| crystal | symmetry | method | remark | formation enthalpy [eV per atom] |
|---|---|---|---|---|
| orthorhombic PbSnSSe | Pmm2, #25 | GGA-PBE | - | -0.48 |
| trigonal Sn2GeTe3 | P-3m1, #164 | GGA-PBEsol | - | -0.21 |
| MgZn5O6 | P3m1 | r2SCAN meta-GGA | doubtful: it includes the strain energy of another functional's geometry | -1.87 |
| rhombohedral MgZn3O4 | R3m, #160 | revTPSS | doubtful: it includes the strain energy of another functional's geometry | -1.68 |